Formula & Space group & System & Method & Remark & Result \\
\hline
Sc₄GeO₈ & C2/m & - & DFT (PBEsol) & - & total (electronic + ionic) dielectric constant 15.6 \\
YTi₂Rh₃ & P4/mmm & - & r2SCAN meta-GGA & - & volume 16.5 A^3/atom \\
Nb3WO8 & Pm-3m & +1.6% uniaxial strain along [111] & SevenNet-l3i5 (machine-learned potential) & - & lowest optical phonon frequency at Γ (imaginary shown as negative) -199.0 cm^-1 \\
chalcopyrite CuBS₂ & - & +1.5% axial strain in the [001] direction & PET-MAD-S 1.6+D3(BJ) (machine-learned potential) & - & directionally averaged lattice thermal conductivity κ_L at 300 K 11.69 W/m·K; κ_L perpendicular to c at 300 K 10.99 W/m·K; κ_L along the c axis at 300 K 13.08 W/m·K; average κ_L at 300 K (isotopically pure) 11.86 W/m·K \\
W₃MoS₄O₄ & Pm & - & PET-OMAD-S+D3(BJ) (machine-learned potential) & - & volume 13.7 A^3/atom \\
Hf₂ZrS₄Se₂ & P3m1 & - & HSE06+D3(BJ) & - & calculated energy gap 1.14 eV \\
ScTlS2 & R-3m & - & vdW-DF3-opt1 & - & E_form -1.54 eV/atom \\
Ta2WZrC4 & Cmmm & - & MACE-MPA-0 (machine-learned potential) & - & bulk modulus 369 GPa \\
V₄Rh₄Ga₂BiSb & I-4 & - & PET-MAD-S 1.6 (machine-learned potential) & - & volume 17.4 A^3/atom \\
KNaPbHgCl6 & R3 & - & r2SCAN meta-GGA & - & volume 29.1 A^3/atom \\
KLi₂F₃ & I4/mmm & - & DFT (PBEsol) & - & volume 11.5 A^3/atom \\
Ca₂ZnNiRu & Cm & - & HSE06 hybrid DFT & - & net magnetization 0.23 μB/atom \\
AlVO₄ & F-43m & pressure: 4.5 GPa & LDA+U & - & volume 20.1 A^3/atom \\
Mg₃CdZn₄Te₈ & P3m1 & - & PET-OMAD-S (machine-learned potential) & - & elastic stiffness c44 13.12 GPa; Poisson's ratio from the Hill-averaged bulk and shear moduli 0.327; isotropic aggregate V_P 3.547 km s⁻¹; polycrystalline transverse sound velocity 1.800 km s⁻¹; Debye temperature derived from elastic moduli 191.8 K \\
β-MoSi₂ & P6₂22 & under +1.8% shear between [1-100] and [0001] & AM05 & doubtful: the gap is so narrow that the bands may be crossed or inverted & calculated energy gap 0.02 eV \\
Ti₃InN & Pm-3m & under biaxial strain of +2% in the (001) plane & vdW-DF3-opt1 & - & volume 14.6 A^3/atom \\